Calculated properties

HfPt in P21/m was studied in r²SCAN+SOC, where its DOS within ~0.2 eV of E$_F$ equals 0.451 states/eV per atom and its Fermi velocity averaged over the Fermi surface equals 4.043 10⁵ m/s.
Within HSE06, CrAs2 in C2/m (+3% uniaxial strain along [001]) is found to have a DOS within ~0.2 eV of E$_F$ of 0.098 states/eV per atom, an E(ε) − E(0) of 10.52 meV atom⁻¹ and a uniaxial stress (tension positive) of 7.767 GPa.
Within HISS, CdYZn4 in P6/mmm (on the lattice of MgYZn4) is found to have a DOS within ~0.2 eV of E$_F$ of 0.373 states/eV per atom.
Ba2PtAl2 in R-3m was studied in optB88-vdW, where its DOS within ~0.2 eV of E$_F$ equals 1.001 states/eV per atom.
Within HSE06, HfCu4Au in F-43m (on the lattice of HfNi4Au) is found to have a DOS within ~0.2 eV of E$_F$ of 0.386 states/eV per atom.
Within optB88-vdW, the lanthanum gallium carbide La$_2$Ga$_3$C in Imm2, orthorhombic is found to have a DOS within ~0.2 eV of E$_F$ of 0.467 states/eV per atom.
Si3C in R3m (at 7.5 GPa) was studied in vdW-DF2, where its DOS within ~0.2 eV of E$_F$ equals 0.115 states/eV per atom.
Within r2SCAN, the titanium niobium carbide TiNbC$_2$ in R3m, rhombohedral is found to have a DOS within ~0.2 eV of E$_F$ of 0.465 states/eV per atom and a Fermi velocity averaged over the Fermi surface of 3.296 10⁵ m/s.
Within r2SCAN, MoIrSi in Imma (on the lattice of MoIrAl) is found to have a DOS within ~0.2 eV of E$_F$ of 0.536 states/eV per atom, a directionally averaged bare plasma frequency of 4.546 eV and a directionally averaged resistivity–mean free path product of 11.68 10⁻¹⁶ Ω m².
Within HSEsol, 2H-metallic silver (+2% biaxial strain in the (11-20) plane, other dimensions held) is found to have a DOS within ~0.2 eV of E$_F$ of 0.254 states/eV per atom, a Fermi velocity averaged over the Fermi surface of 14.45 10⁵ m/s, an E(ε) − E(0) of 9.136 meV atom⁻¹ and an average in-plane stress (tensile positive) of 4.058 GPa.
Within WC+SOC, intermetallic Sr$_2$Rh in Fm$\bar{3}$m, cubic is found to have a DOS within ~0.2 eV of E$_F$ of 0.951 states/eV per atom and a Fermi velocity averaged over the Fermi surface of 3.314 10⁵ m/s.
Heusler GaNi$_2$Zr was studied in rev-vdW-DF2, where its DOS within ~0.2 eV of E$_F$ equals 0.799 states/eV per atom and its Fermi velocity averaged over the Fermi surface equals 3.256 10⁵ m/s.